## CsK2Br3 (P-3m1)
r2SCAN+SOC results
valence-band spin splitting Δv: 0.00 meV
valence-band spin-splitting coefficient α: 0.00 eV Å
magnitude of the conduction-band spin splitting: 0.00 meV
k-linear conduction-band spin-splitting coefficient: 0.00 eV Å

## GaSbI (C2/m)
r2SCAN+SOC results
valence-band spin splitting Δv: 0.00 meV
valence-band spin-splitting coefficient α: 0.00 eV Å
magnitude of the conduction-band spin splitting: 0.00 meV
k-linear conduction-band spin-splitting coefficient: 0.00 eV Å

## trigonal Ba3SrP2N6 (P-3m1)
r2SCAN+SOC results
valence-band spin splitting Δv: 0.00 meV
valence-band spin-splitting coefficient α: 0.00 eV Å
magnitude of the conduction-band spin splitting: 0.00 meV
k-linear conduction-band spin-splitting coefficient: 0.00 eV Å

## monoclinic silver zinc indium selenide (AgZnInSe3) (Cm)
r2SCAN+SOC results
valence-band spin splitting Δv: 2 meV
valence-band spin-splitting coefficient α: 0.16 eV Å
magnitude of the conduction-band spin splitting: 1 meV
k-linear conduction-band spin-splitting coefficient: 0.14 eV Å

## monoclinic strontium cadmium tantalum oxide (Sr3CdTa2O9) (C2)
r2SCAN+SOC results
valence-band spin splitting Δv: 39 meV
spin-orbit split-off energy of the conduction band: 0.34 eV
magnitude of the conduction-band spin splitting: 33 meV
k-linear conduction-band spin-splitting coefficient: 0.29 eV Å

## monoclinic cesium lanthanum bromide (Cs3LaBr6) (C2/c)
r2SCAN+SOC results
valence-band spin splitting Δv: 0.00 meV
valence-band spin-splitting coefficient α: 0.00 eV Å
magnitude of the conduction-band spin splitting: 0.00 meV
k-linear conduction-band spin-splitting coefficient: 0.00 eV Å

## monoclinic C11H14N2O4 (P21)
r2SCAN+SOC results
valence-band spin splitting Δv: 0.00 meV
magnitude of the conduction-band spin splitting: 0.00 meV

## orthorhombic lithium strontium lanthanum oxide (LiSrLaO3) (Pnma)
r2SCAN+SOC results
valence-band spin splitting Δv: 0.00 meV
valence-band spin-splitting coefficient α: 0.00 eV Å
magnitude of the conduction-band spin splitting: 0.00 meV
k-linear conduction-band spin-splitting coefficient: 0.00 eV Å

## trigonal barium iron cadmium hydride (BaFeCd2H8) (P-3m1)
r2SCAN+SOC results
valence-band spin splitting Δv: 0.00 meV
valence-band spin-splitting coefficient α: 0.00 eV Å
magnitude of the conduction-band spin splitting: 0.00 meV
k-linear conduction-band spin-splitting coefficient: 0.00 eV Å

## Ca7ZrN6 (Ibam)
r2SCAN+SOC results
valence-band spin splitting Δv: 0.00 meV
valence-band spin-splitting coefficient α: 0.00 eV Å
magnitude of the conduction-band spin splitting: 0.00 meV
k-linear conduction-band spin-splitting coefficient: 0.00 eV Å

## triclinic C10H18O3 (P-1)
r2SCAN+SOC results
valence-band spin splitting Δv: 0.00 meV
valence-band spin-splitting coefficient α: 0.00 eV Å
magnitude of the conduction-band spin splitting: 0.00 meV
k-linear conduction-band spin-splitting coefficient: 0.00 eV Å

## monoclinic CaHAsO4 (P2/c)
r2SCAN+SOC results
valence-band spin splitting Δv: 0.00 meV
valence-band spin-splitting coefficient α: 0.00 eV Å
magnitude of the conduction-band spin splitting: 0.00 meV
k-linear conduction-band spin-splitting coefficient: 0.00 eV Å

## orthorhombic BNH2Br2 (Cmc21)
r2SCAN+SOC results
valence-band spin splitting Δv: 0.00 meV
magnitude of the conduction-band spin splitting: 0.00 meV

## trigonal TlCaAsCl6 (P312)
r2SCAN+SOC results
valence-band spin splitting Δv: 0.00 meV
valence-band spin-splitting coefficient α: 0.08 eV Å
magnitude of the conduction-band spin splitting: 10 meV
k-linear conduction-band spin-splitting coefficient: 0.24 eV Å

## tetragonal silver aluminum selenide (AgAl5Se8) (P-42m)
r2SCAN+SOC results
valence-band spin splitting Δv: 0.00 meV
magnitude of the conduction-band spin splitting: 0.00 meV

## CsTlSeO3 (P-3m1)
r2SCAN+SOC results
valence-band spin splitting Δv: 0.00 meV
valence-band spin-splitting coefficient α: 0.00 eV Å
magnitude of the conduction-band spin splitting: 0.00 meV
k-linear conduction-band spin-splitting coefficient: 0.00 eV Å

## monoclinic Ag2TiTe3O12 (C2/m)
r2SCAN+SOC results
valence-band spin splitting Δv: 0.00 meV
valence-band spin-splitting coefficient α: 0.00 eV Å
magnitude of the conduction-band spin splitting: 0.00 meV
k-linear conduction-band spin-splitting coefficient: 0.00 eV Å

## SrBr2·2H2O (C2/m)
r2SCAN+SOC results
valence-band spin splitting Δv: 0.00 meV
valence-band spin-splitting coefficient α: 0.00 eV Å
magnitude of the conduction-band spin splitting: 0.00 meV
k-linear conduction-band spin-splitting coefficient: 0.00 eV Å

## orthorhombic rubidium thallium chloride (RbTl4Cl5) (Immm)
r2SCAN+SOC results
valence-band spin splitting Δv: 0.00 meV
valence-band spin-splitting coefficient α: 0.00 eV Å
magnitude of the conduction-band spin splitting: 0.00 meV
k-linear conduction-band spin-splitting coefficient: 0.00 eV Å

## triclinic C13H17NO3SSe2 (P-1)
r2SCAN+SOC results
valence-band spin splitting Δv: 0.00 meV
valence-band spin-splitting coefficient α: 0.00 eV Å
magnitude of the conduction-band spin splitting: 0.00 meV
k-linear conduction-band spin-splitting coefficient: 0.00 eV Å

## rhombohedral francium actinium sulfide (FrAcS2) (R-3m)
r2SCAN+SOC results
valence-band spin splitting Δv: 0.00 meV
valence-band spin-splitting coefficient α: 0.00 eV Å
magnitude of the conduction-band spin splitting: 0.00 meV
k-linear conduction-band spin-splitting coefficient: 0.00 eV Å

## monoclinic K2LaP2S7 (P21/c)
r2SCAN+SOC results
valence-band spin splitting Δv: 0.00 meV
valence-band spin-splitting coefficient α: 0.00 eV Å
magnitude of the conduction-band spin splitting: 0.00 meV
k-linear conduction-band spin-splitting coefficient: 0.00 eV Å

## C13H17BrO3 (P21)
r2SCAN+SOC results
valence-band spin splitting Δv: 0.00 meV
magnitude of the conduction-band spin splitting: 1 meV

## YBiSn2O7 (Imma)
r2SCAN+SOC results
valence-band spin splitting Δv: 0.00 meV
valence-band spin-splitting coefficient α: 0.00 eV Å
magnitude of the conduction-band spin splitting: 0.00 meV
k-linear conduction-band spin-splitting coefficient: 0.00 eV Å

## hexagonal Sr5(PO4)3Br (P63/m)
r2SCAN+SOC results
valence-band spin splitting Δv: 0.00 meV
valence-band spin-splitting coefficient α: 0.00 eV Å
magnitude of the conduction-band spin splitting: 0.00 meV
k-linear conduction-band spin-splitting coefficient: 0.00 eV Å

## Be2Br3Cl (Cm)
r2SCAN+SOC results
valence-band spin splitting Δv: 26 meV
magnitude of the conduction-band spin splitting: 0.00 meV

## orthorhombic YAuGeS3 (Cmcm)
r2SCAN+SOC results
valence-band spin splitting Δv: 0.00 meV
valence-band spin-splitting coefficient α: 0.00 eV Å
magnitude of the conduction-band spin splitting: 0.00 meV
k-linear conduction-band spin-splitting coefficient: 0.00 eV Å

## tetragonal AgIn3P2Te2 (P-4m2)
r2SCAN+SOC results
valence-band spin splitting Δv: 4 meV
valence-band spin-splitting coefficient α: 0.48 eV Å
magnitude of the conduction-band spin splitting: 1 meV
k-linear conduction-band spin-splitting coefficient: 0.27 eV Å

## orthorhombic copper indium hafnium sulfide (CuInHfS3) (Cmcm)
r2SCAN+SOC results
valence-band spin splitting Δv: 0.00 meV
valence-band spin-splitting coefficient α: 0.00 eV Å
magnitude of the conduction-band spin splitting: 0.00 meV
k-linear conduction-band spin-splitting coefficient: 0.00 eV Å

## tetragonal strontium scandium oxide (Sr3Sc2O6) (I4/mmm)
r2SCAN+SOC results
valence-band spin splitting Δv: 0.00 meV
valence-band spin-splitting coefficient α: 0.00 eV Å
magnitude of the conduction-band spin splitting: 0.00 meV
k-linear conduction-band spin-splitting coefficient: 0.00 eV Å

## monoclinic C10H24N2O2 (P21)
r2SCAN+SOC results
valence-band spin splitting Δv: 0.00 meV
magnitude of the conduction-band spin splitting: 0.00 meV

## trigonal rubidium potassium titanium chloride (RbKTiCl6) (P312)
r2SCAN+SOC results
valence-band spin splitting Δv: 21 meV
magnitude of the conduction-band spin splitting: 0.00 meV